r²SCAN molecular dynamics run on rearranged a-Si₃N₄ + F + NH system, one impact of a neutral 5 eV H atom, incident along the normal, aimed at a point 0.1 Å from the highest Si atom, on a line that passes 0.69 Å from F 0.6 Å above the top and 0.10 Å from Si 0.8 Å below the top, slab at 0 K, depths below the host's highest atom, negative above it (remark: one trajectory, not a mean; a learned potential made the glass) finished: projectile depth position (t = 0.3 fs) = -3.41 angstrom, projectile depth position (t = 2.3 fs) = -2.78 angstrom, projectile depth position (t = 4.4 fs) = -2.15 angstrom, projectile depth position (t = 6.6 fs) = -1.53 angstrom, projectile depth position (t = 9.5 fs) = -0.98 angstrom, projectile depth position (t = 12.3 fs) = -0.70 angstrom